Relaxed structures from a DFT study of these cases:
- In on Si's site with added H near the interface of pseudomorphic Si0.75Ge0.25 on Si(001)
- In on Si's site near the interface of pseudomorphic Si0.75Ge0.25 on Si(001)

They can include metastable forms and reference structures, such as a clean host or a free molecule. Learned potentials proposed many of the starting structures, and made any amorphous part.

A periodic cell (Ge30HInSi209, charge +1, net moment 1 μB), relaxed in r2SCAN:
241
Lattice="12.174 0 0 0 12.174 0 0 0 32.9198" pbc="T T T"
Si 7.915 0.604 0.697
Si 11.564 1.859 0.702
Si 3.037 3.039 0.72
Si 6.679 4.292 0.7
Ge 10.343 5.481 0.722
Si 1.828 6.691 0.717
Si 5.469 7.932 0.719
Ge 9.121 9.14 0.722
Ge 0.629 10.314 0.699
Si 4.269 11.571 0.725
Ge 0.011 0.032 2.094
Si 3.657 1.223 2.087
Ge 7.307 2.451 2.09
Si 10.966 3.641 2.111
Si 2.404 4.858 2.068
Si 6.102 6.115 2.065
Si 9.748 7.316 2.126
Si 1.227 8.487 2.114
Si 4.855 9.746 2.096
Si 8.471 10.985 2.094
Ge 4.248 5.5 3.443
Si 7.912 6.714 3.442
Si 1.864 0.612 3.47
Si 5.47 1.802 3.465
Si 9.162 3.034 3.479
Si 0.603 4.279 3.463
Si 11.581 7.898 3.478
Si 3.039 9.139 3.469
Si 6.671 10.358 3.465
Ge 10.308 11.571 3.498
Si 6.086 0.008 4.842
Si 3.608 7.324 4.843
Si 7.293 8.524 4.794
Si 10.971 9.715 4.83
Si 2.463 10.977 4.827
Si 9.718 1.249 4.892
Ge 1.208 2.439 4.868
Ge 4.866 3.632 4.878
Ge 8.53 4.884 4.855
Si 0.002 6.083 4.858
Si 7.889 0.641 6.22
Si 10.382 5.466 6.249
Si 1.822 6.684 6.224
Ge 5.48 7.884 6.201
Ge 9.137 9.082 6.201
Ge 0.619 10.367 6.221
Si 4.261 11.615 6.199
Si 11.536 1.826 6.264
Si 3.03 3.05 6.28
Si 6.708 4.254 6.259
Si 12.169 0.03 7.635
Si 3.653 1.226 7.614
Si 7.303 2.443 7.616
Si 10.959 3.652 7.631
Si 2.425 4.88 7.62
Si 6.079 6.058 7.62
Si 9.72 7.253 7.616
Si 1.205 8.502 7.581
Ge 4.876 9.786 7.595
Ge 8.536 10.979 7.61
Si 1.831 0.628 8.978
Si 5.477 1.852 8.97
Si 9.131 3.027 8.984
Si 0.613 4.264 8.995
Si 4.262 5.445 8.977
Si 7.906 6.647 8.968
Ge 11.555 7.913 8.998
Ge 3.005 9.142 8.994
Si 6.71 10.348 8.988
Si 10.377 11.572 9.016
Si 1.25 2.451 10.349
Si 8.493 4.84 10.339
Ge 6.11 0.021 10.359
Si 9.73 1.212 10.358
Si 4.867 3.648 10.366
Si 0.023 6.075 10.378
Ge 3.655 7.268 10.398
Ge 7.312 8.504 10.367
Si 10.948 9.76 10.404
Si 2.368 10.988 10.361
Ge 11.591 1.792 11.733
Si 3.047 3.059 11.738
Si 6.699 4.244 11.727
Ge 10.322 5.502 11.726
Ge 4.214 11.581 11.739
Si 7.947 0.611 11.764
Si 1.809 6.67 11.782
Si 5.497 7.87 11.777
Si 9.136 9.153 11.769
Si 0.605 10.339 11.758
Si 3.614 1.251 13.123
Si 7.31 2.433 13.098
Si 2.445 4.861 13.136
Si 6.11 6.052 13.122
Si 9.695 7.331 13.13
Si 1.235 8.523 13.113
Si 8.524 10.966 13.141
Ge 10.954 3.653 13.164
Ge 4.861 9.716 13.152
Si 0.006 12.135 13.152
Si 1.835 0.589 14.486
Ge 5.475 1.823 14.512
Si 9.084 3.037 14.499
Si 0.645 4.256 14.514
Si 4.291 5.456 14.481
Si 7.903 6.696 14.511
Ge 11.554 7.937 14.494
Si 3.018 9.104 14.534
Si 6.708 10.362 14.514
Si 10.352 11.547 14.507
Si 3.695 7.269 15.843
Ge 9.717 1.212 15.901
Ge 1.225 2.416 15.908
Si 4.863 3.673 15.906
Si 8.485 4.844 15.853
Ge 0.01 6.072 15.919
Si 7.282 8.537 15.862
Si 10.946 9.762 15.909
Si 2.44 10.967 15.864
Si 6.082 12.149 15.909
Si 10.282 5.423 17.233
Si 1.921 6.678 17.234
Si 9.091 9.151 17.224
Si 0.625 10.381 17.228
Si 7.878 0.595 17.294
Si 11.556 1.826 17.308
Si 3.069 3.048 17.294
Si 6.686 4.267 17.265
Si 5.478 7.915 17.253
Si 4.253 11.552 17.26
Si 9.515 7.246 18.489
Si 1.402 8.574 18.487
Si 3.663 1.206 18.636
Si 7.286 2.442 18.637
Si 6.03 6.078 18.633
Si 4.893 9.745 18.637
Si 8.521 10.954 18.647
Si 0.014 12.17 18.649
Si 10.934 3.654 18.658
Si 2.415 4.858 18.655
In 11.672 7.489 19.702
Si 1.849 0.577 20.005
Si 5.475 1.825 20.01
Si 9.099 3.078 20.008
Si 0.615 4.186 20.032
Si 4.234 5.459 20.011
Si 7.836 6.688 19.998
Si 3.088 9.128 20.003
Si 6.704 10.36 20.006
Si 10.322 11.665 19.999
H 11.553 9.087 20.681
Si 6.085 0.005 21.373
Si 9.712 1.282 21.381
Si 1.234 2.377 21.375
Si 4.864 3.647 21.376
Si 8.504 4.893 21.371
Si 3.647 7.292 21.369
Si 7.286 8.53 21.361
Si 2.441 10.939 21.371
Si 0.054 5.895 21.529
Si 10.879 10.055 21.591
Si 7.905 0.614 22.741
Si 11.563 1.836 22.745
Si 3.042 3.045 22.742
Si 6.691 4.263 22.738
Si 5.472 7.912 22.736
Si 4.26 11.568 22.736
Si 10.323 5.438 22.781
Si 1.858 6.684 22.778
Si 9.088 9.124 22.77
Si 0.65 10.43 22.829
Si 3.652 1.224 24.104
Si 7.3 2.439 24.106
Si 10.937 3.634 24.139
Si 2.458 4.867 24.132
Si 6.085 6.089 24.101
Si 9.746 7.298 24.109
Si 1.208 8.526 24.109
Si 4.864 9.742 24.097
Si 8.502 10.968 24.12
Si 0.013 0.061 24.166
Si 1.844 0.65 25.501
Si 5.477 1.83 25.465
Si 9.119 3.024 25.488
Si 0.609 4.27 25.47
Si 4.279 5.475 25.483
Si 7.913 6.696 25.462
Si 11.563 7.92 25.474
Si 3.041 9.139 25.463
Si 6.68 10.353 25.474
Si 10.342 11.572 25.477
Si 6.076 0.007 26.831
Si 4.879 3.652 26.837
Si 8.518 4.869 26.827
Si 12.172 6.094 26.831
Si 3.651 7.312 26.821
Si 7.302 8.524 26.823
Si 10.952 9.746 26.831
Si 2.433 10.968 26.827
Si 9.727 1.212 26.851
Si 1.223 2.466 26.852
Si 7.9 0.606 28.2
Si 11.565 1.836 28.194
Si 3.053 3.064 28.202
Si 6.7 4.261 28.195
Si 10.345 5.48 28.186
Si 1.829 6.707 28.184
Si 5.478 7.917 28.18
Si 9.126 9.136 28.187
Si 0.609 10.358 28.185
Si 4.255 11.574 28.193
Si 0.003 0.009 29.546
Si 6.077 6.091 29.544
Si 9.731 7.307 29.54
Si 1.219 8.534 29.543
Si 4.87 9.742 29.539
Si 3.649 1.23 29.553
Si 7.298 2.436 29.556
Si 10.953 3.661 29.555
Si 2.438 4.89 29.551
Si 8.514 10.959 29.553
Si 1.827 0.617 30.91
Si 5.473 1.834 30.919
Si 9.126 3.045 30.91
Si 0.615 4.273 30.905
Si 4.258 5.492 30.917
Si 7.902 6.703 30.897
Si 11.563 7.915 30.89
Si 3.053 9.133 30.902
Si 6.689 10.352 30.907
Si 10.35 11.578 30.899
Si 10.951 9.742 32.233
Si 6.084 0.004 32.272
Si 9.741 1.224 32.272
Si 1.217 2.447 32.267
Si 4.854 3.663 32.277
Si 8.492 4.874 32.251
Si 0.015 6.105 32.257
Si 3.648 7.315 32.281
Si 7.272 8.52 32.257
Si 2.471 10.968 32.253

A periodic cell (Ge30HInSi209, charge +2), relaxed in r2SCAN:
241
Lattice="12.174 0 0 0 12.174 0 0 0 32.9198" pbc="T T T"
Si 7.915 0.605 0.695
Si 11.563 1.86 0.703
Si 3.038 3.039 0.721
Si 6.679 4.292 0.698
Ge 10.343 5.481 0.721
Si 1.828 6.691 0.715
Si 5.467 7.93 0.715
Ge 9.121 9.14 0.72
Ge 0.628 10.314 0.699
Si 4.269 11.57 0.724
Ge 0.01 0.035 2.095
Si 3.656 1.224 2.088
Ge 7.306 2.453 2.09
Si 10.964 3.644 2.113
Si 2.403 4.861 2.069
Si 6.101 6.117 2.065
Si 9.747 7.319 2.126
Si 1.227 8.489 2.114
Si 4.854 9.746 2.094
Si 8.47 10.987 2.093
Ge 4.251 5.5 3.443
Si 7.914 6.714 3.442
Si 1.866 0.612 3.47
Si 5.472 1.802 3.464
Si 9.164 3.034 3.479
Si 0.606 4.279 3.463
Si 11.582 7.898 3.478
Si 3.041 9.139 3.468
Si 6.673 10.358 3.463
Ge 10.309 11.571 3.497
Si 6.088 0.01 4.842
Si 3.609 7.327 4.844
Si 7.295 8.527 4.795
Si 10.972 9.717 4.831
Si 2.464 10.979 4.827
Si 9.72 1.251 4.893
Ge 1.209 2.441 4.868
Ge 4.868 3.634 4.878
Ge 8.53 4.886 4.856
Si 0.004 6.086 4.859
Si 7.894 0.642 6.22
Si 10.387 5.466 6.249
Si 1.826 6.685 6.225
Ge 5.485 7.885 6.2
Ge 9.141 9.082 6.201
Ge 0.624 10.368 6.221
Si 4.265 11.615 6.199
Si 11.54 1.826 6.264
Si 3.035 3.049 6.28
Si 6.712 4.254 6.259
Si 0 0.032 7.637
Si 3.658 1.229 7.616
Si 7.307 2.445 7.617
Si 10.962 3.655 7.633
Si 2.429 4.882 7.62
Si 6.082 6.061 7.62
Si 9.723 7.255 7.616
Si 1.208 8.505 7.583
Ge 4.88 9.789 7.596
Ge 8.541 10.983 7.612
Si 1.839 0.628 8.979
Si 5.485 1.852 8.97
Si 9.138 3.027 8.986
Si 0.62 4.264 8.994
Si 4.269 5.446 8.976
Si 7.912 6.647 8.968
Ge 11.562 7.913 8.998
Ge 3.013 9.142 8.995
Si 6.718 10.348 8.989
Si 10.385 11.572 9.017
Si 1.257 2.454 10.35
Si 8.499 4.843 10.341
Ge 6.116 0.024 10.361
Si 9.736 1.215 10.36
Si 4.875 3.652 10.366
Si 0.03 6.077 10.378
Ge 3.661 7.27 10.399
Ge 7.318 8.505 10.368
Si 10.955 9.762 10.405
Si 2.376 10.991 10.364
Ge 11.601 1.793 11.733
Si 3.059 3.061 11.736
Si 6.707 4.246 11.729
Ge 10.333 5.502 11.727
Ge 4.225 11.58 11.742
Si 7.957 0.612 11.765
Si 1.818 6.671 11.782
Si 5.507 7.87 11.777
Si 9.145 9.153 11.769
Si 0.614 10.34 11.758
Si 3.625 1.257 13.122
Si 7.318 2.437 13.099
Si 2.455 4.864 13.135
Si 6.116 6.055 13.125
Si 9.704 7.333 13.129
Si 1.244 8.525 13.113
Si 8.532 10.968 13.141
Ge 10.963 3.656 13.165
Ge 4.873 9.717 13.155
Si 0.016 12.138 13.153
Si 1.847 0.595 14.482
Ge 5.486 1.827 14.514
Si 9.097 3.037 14.5
Si 0.659 4.256 14.513
Si 4.299 5.46 14.487
Si 7.917 6.696 14.512
Ge 11.565 7.938 14.494
Si 3.029 9.106 14.535
Si 6.722 10.361 14.519
Si 10.362 11.548 14.506
Si 3.701 7.276 15.849
Ge 9.726 1.213 15.902
Ge 1.234 2.42 15.91
Si 4.872 3.678 15.91
Si 8.494 4.846 15.853
Ge 0.023 6.074 15.916
Si 7.3 8.535 15.865
Si 10.954 9.764 15.906
Si 2.454 10.977 15.857
Si 6.091 12.153 15.908
Si 10.304 5.414 17.229
Si 1.927 6.69 17.245
Si 9.114 9.142 17.235
Si 0.636 10.401 17.214
Si 7.888 0.594 17.294
Si 11.565 1.827 17.309
Si 3.079 3.053 17.296
Si 6.701 4.27 17.27
Si 5.497 7.916 17.253
Si 4.265 11.556 17.26
Si 9.565 7.233 18.49
Si 1.43 8.615 18.479
Si 0.019 0 18.649
Si 3.671 1.211 18.637
Si 7.295 2.442 18.638
Si 6.056 6.087 18.637
Si 4.917 9.75 18.63
Si 8.531 10.954 18.646
Si 10.944 3.652 18.66
Si 2.428 4.866 18.659
In 11.748 7.531 19.722
Si 1.856 0.578 20.002
Si 5.483 1.827 20.011
Si 9.106 3.081 20.01
Si 0.627 4.187 20.033
Si 4.255 5.464 20.013
Si 7.875 6.703 20.005
Si 3.121 9.132 19.999
Si 6.719 10.365 20.009
Si 10.326 11.67 20
H 10.789 8.856 20.653
Si 6.086 0.008 21.374
Si 9.712 1.284 21.383
Si 1.237 2.375 21.375
Si 4.869 3.649 21.377
Si 8.507 4.897 21.373
Si 3.651 7.291 21.369
Si 7.294 8.541 21.374
Si 2.453 10.934 21.356
Si 0.057 5.894 21.53
Si 10.816 10.03 21.582
Si 7.902 0.622 22.747
Si 11.564 1.831 22.74
Si 3.047 3.039 22.741
Si 6.694 4.269 22.74
Si 5.475 7.914 22.737
Si 4.262 11.565 22.736
Si 10.323 5.449 22.783
Si 1.868 6.668 22.781
Si 9.044 9.176 22.835
Si 0.643 10.352 22.757
Si 12.168 0.009 24.11
Si 3.648 1.217 24.101
Si 7.294 2.446 24.108
Si 10.936 3.635 24.136
Si 2.461 4.855 24.134
Si 6.084 6.093 24.103
Si 9.735 7.313 24.111
Si 1.207 8.504 24.106
Si 4.857 9.741 24.099
Si 8.46 11 24.169
Si 1.823 0.621 25.468
Si 5.471 1.83 25.466
Si 9.118 3.026 25.487
Si 0.608 4.266 25.468
Si 4.28 5.474 25.485
Si 7.911 6.699 25.467
Si 11.559 7.916 25.474
Si 3.036 9.135 25.46
Si 6.65 10.363 25.503
Si 10.34 11.571 25.475
Si 6.056 0.017 26.849
Si 9.728 1.214 26.848
Si 1.212 2.446 26.831
Si 4.874 3.651 26.837
Si 8.514 4.871 26.829
Si 12.168 6.091 26.829
Si 3.645 7.31 26.82
Si 7.294 8.525 26.828
Si 10.947 9.745 26.83
Si 2.424 10.964 26.821
Si 7.9 0.606 28.197
Si 11.564 1.835 28.193
Si 3.043 3.053 28.189
Si 6.697 4.26 28.195
Si 10.343 5.479 28.186
Si 1.825 6.705 28.183
Si 5.473 7.915 28.183
Si 9.123 9.136 28.187
Si 0.605 10.356 28.184
Si 4.238 11.577 28.199
Si 12.173 0.01 29.546
Si 2.431 4.883 29.543
Si 6.072 6.09 29.544
Si 9.727 7.308 29.54
Si 1.215 8.534 29.542
Si 4.863 9.744 29.538
Si 3.638 1.233 29.557
Si 7.297 2.437 29.555
Si 10.951 3.662 29.554
Si 8.511 10.961 29.552
Si 1.821 0.618 30.914
Si 5.471 1.833 30.916
Si 9.126 3.045 30.909
Si 0.614 4.272 30.904
Si 4.253 5.486 30.911
Si 7.9 6.703 30.896
Si 11.562 7.915 30.89
Si 3.049 9.131 30.902
Si 6.686 10.353 30.904
Si 10.348 11.578 30.898
Si 8.49 4.876 32.25
Si 10.948 9.745 32.233
Si 6.08 0.006 32.271
Si 9.739 1.226 32.272
Si 1.213 2.45 32.27
Si 4.851 3.663 32.276
Si 0.013 6.107 32.256
Si 3.644 7.313 32.277
Si 7.269 8.522 32.255
Si 2.467 10.969 32.253

A periodic cell (Ge30HInSi209, charge -1, net moment 1 μB), relaxed in r2SCAN:
241
Lattice="12.174 0 0 0 12.174 0 0 0 32.9198" pbc="T T T"
Si 7.912 0.6 0.696
Si 11.559 1.855 0.703
Si 3.033 3.033 0.72
Si 6.676 4.288 0.699
Ge 10.34 5.477 0.723
Si 1.825 6.686 0.718
Si 5.466 7.927 0.718
Ge 9.118 9.136 0.721
Ge 0.625 10.309 0.699
Si 4.265 11.565 0.724
Ge 0.009 0.025 2.093
Si 3.655 1.216 2.086
Ge 7.306 2.444 2.088
Si 10.964 3.634 2.111
Si 2.402 4.851 2.067
Si 6.101 6.108 2.063
Si 9.746 7.31 2.126
Si 1.226 8.48 2.114
Si 4.854 9.739 2.095
Si 8.47 10.979 2.093
Ge 4.244 5.496 3.441
Si 7.907 6.71 3.441
Si 1.86 0.609 3.47
Si 5.466 1.798 3.464
Si 9.159 3.031 3.479
Si 0.599 4.275 3.462
Si 11.576 7.895 3.479
Si 3.036 9.135 3.469
Si 6.669 10.353 3.464
Ge 10.304 11.568 3.499
Si 6.085 0.002 4.839
Si 3.607 7.317 4.84
Si 7.293 8.517 4.791
Si 10.97 9.709 4.829
Si 2.462 10.972 4.824
Si 9.717 1.244 4.891
Ge 1.206 2.433 4.866
Ge 4.865 3.625 4.875
Ge 8.528 4.878 4.853
Si 0 6.077 4.856
Si 7.886 0.638 6.218
Si 10.379 5.465 6.249
Si 1.818 6.681 6.221
Ge 5.477 7.882 6.199
Ge 9.133 9.079 6.2
Ge 0.617 10.365 6.22
Si 4.258 11.613 6.197
Si 11.532 1.825 6.264
Si 3.027 3.047 6.279
Si 6.704 4.252 6.258
Si 12.168 0.026 7.633
Si 3.652 1.222 7.611
Si 7.301 2.438 7.612
Si 10.957 3.649 7.629
Si 2.425 4.875 7.616
Si 6.079 6.053 7.617
Si 9.72 7.248 7.614
Si 1.205 8.496 7.578
Ge 4.876 9.781 7.591
Ge 8.536 10.974 7.607
Si 1.827 0.629 8.976
Si 5.474 1.851 8.967
Si 9.127 3.026 8.982
Si 0.611 4.264 8.992
Si 4.259 5.446 8.973
Si 7.903 6.646 8.966
Ge 11.553 7.912 8.996
Ge 3.001 9.142 8.991
Si 6.706 10.348 8.986
Si 10.373 11.572 9.014
Si 1.25 2.45 10.345
Si 8.491 4.837 10.337
Ge 6.11 0.018 10.353
Si 9.729 1.21 10.354
Si 4.866 3.647 10.36
Si 0.024 6.072 10.375
Ge 3.655 7.265 10.393
Ge 7.312 8.5 10.362
Si 10.949 9.758 10.4
Si 2.368 10.986 10.356
Ge 11.588 1.795 11.731
Si 3.045 3.063 11.735
Si 6.694 4.245 11.725
Ge 10.319 5.501 11.723
Ge 4.21 11.584 11.736
Si 7.944 0.612 11.759
Si 1.807 6.671 11.78
Si 5.495 7.87 11.773
Si 9.134 9.153 11.765
Si 0.603 10.34 11.756
Si 3.616 1.254 13.116
Si 7.311 2.43 13.092
Si 2.444 4.861 13.135
Si 6.107 6.051 13.12
Si 9.695 7.329 13.125
Si 1.237 8.522 13.109
Ge 4.864 9.715 13.145
Si 8.525 10.965 13.135
Si 0.008 12.134 13.147
Ge 10.955 3.652 13.164
Si 1.836 0.595 14.477
Ge 5.475 1.826 14.51
Si 9.08 3.037 14.494
Si 0.643 4.259 14.514
Si 4.286 5.46 14.484
Si 7.901 6.693 14.505
Ge 11.552 7.937 14.49
Si 3.02 9.104 14.529
Si 6.707 10.363 14.508
Si 10.352 11.547 14.502
Si 8.486 4.841 15.849
Si 3.691 7.272 15.848
Si 2.45 10.973 15.848
Ge 9.719 1.211 15.895
Ge 1.226 2.415 15.905
Si 4.867 3.674 15.906
Ge 0.01 6.074 15.922
Si 7.282 8.533 15.852
Si 10.948 9.76 15.903
Si 6.086 12.148 15.904
Si 10.277 5.421 17.23
Si 1.913 6.691 17.244
Si 9.087 9.142 17.213
Si 0.635 10.393 17.207
Si 7.881 0.593 17.291
Si 11.554 1.826 17.305
Si 3.069 3.051 17.289
Si 6.689 4.269 17.266
Si 5.482 7.915 17.251
Si 4.257 11.554 17.256
Si 9.524 7.245 18.488
Si 1.424 8.611 18.486
Si 3.666 1.208 18.631
Si 7.291 2.437 18.634
Si 6.04 6.081 18.637
Si 4.907 9.747 18.632
Si 8.523 10.941 18.634
Si 0.024 12.166 18.637
Si 10.935 3.65 18.654
Si 2.418 4.86 18.653
In 11.695 7.528 19.663
Si 1.853 0.572 20
Si 5.478 1.823 20.006
Si 9.109 3.049 20.008
Si 0.618 4.175 20.023
Si 4.236 5.459 20.008
Si 7.847 6.685 20.003
Si 3.108 9.135 20.005
Si 6.713 10.357 20.005
Si 10.345 11.6 19.979
H 11.311 8.712 21.074
Si 6.087 0.001 21.371
Si 9.728 1.232 21.372
Si 1.237 2.369 21.37
Si 4.866 3.645 21.372
Si 8.511 4.876 21.367
Si 3.649 7.29 21.368
Si 7.293 8.529 21.37
Si 2.447 10.938 21.37
Si 0.058 5.898 21.492
Si 10.861 10.022 21.626
Si 7.905 0.613 22.74
Si 11.563 1.831 22.738
Si 3.042 3.042 22.737
Si 6.691 4.264 22.734
Si 5.47 7.914 22.735
Si 4.261 11.569 22.738
Si 10.329 5.452 22.762
Si 1.849 6.679 22.765
Si 9.05 9.164 22.82
Si 0.65 10.422 22.822
Si 3.652 1.222 24.103
Si 7.3 2.44 24.101
Si 10.936 3.639 24.124
Si 2.455 4.865 24.123
Si 6.085 6.088 24.098
Si 9.74 7.306 24.104
Si 1.206 8.519 24.105
Si 4.86 9.741 24.099
Si 0.011 0.055 24.159
Si 8.471 10.99 24.158
Si 1.84 0.645 25.498
Si 5.476 1.828 25.464
Si 9.12 3.026 25.48
Si 0.606 4.266 25.462
Si 4.275 5.472 25.477
Si 7.911 6.694 25.461
Si 11.559 7.917 25.47
Si 3.035 9.134 25.461
Si 6.657 10.358 25.497
Si 10.34 11.574 25.48
Si 6.063 0.011 26.845
Si 9.728 1.214 26.85
Si 1.22 2.462 26.848
Si 4.877 3.65 26.834
Si 8.516 4.865 26.825
Si 12.17 6.088 26.826
Si 3.65 7.306 26.82
Si 7.299 8.519 26.826
Si 10.949 9.742 26.83
Si 2.43 10.963 26.826
Si 7.898 0.605 28.199
Si 11.563 1.835 28.195
Si 3.049 3.06 28.198
Si 6.696 4.257 28.193
Si 10.342 5.476 28.182
Si 1.824 6.703 28.181
Si 5.473 7.91 28.182
Si 9.123 9.133 28.187
Si 0.605 10.354 28.184
Si 4.243 11.573 28.2
Si 0 0.004 29.545
Si 2.436 4.885 29.549
Si 6.075 6.084 29.544
Si 9.729 7.301 29.538
Si 1.216 8.528 29.541
Si 4.867 9.737 29.54
Si 3.642 1.228 29.557
Si 7.296 2.432 29.556
Si 10.951 3.658 29.555
Si 8.513 10.955 29.552
Si 1.82 0.613 30.912
Si 5.469 1.829 30.919
Si 9.122 3.042 30.91
Si 0.612 4.269 30.905
Si 4.255 5.486 30.917
Si 7.899 6.698 30.896
Si 11.559 7.909 30.888
Si 3.048 9.127 30.902
Si 6.685 10.348 30.906
Si 10.346 11.574 30.899
Si 10.95 9.735 32.23
Si 9.739 1.218 32.271
Si 1.213 2.441 32.268
Si 4.852 3.655 32.277
Si 8.491 4.868 32.251
Si 0.014 6.1 32.256
Si 3.646 7.308 32.28
Si 7.271 8.514 32.255
Si 2.468 10.961 32.252
Si 6.082 12.171 32.271
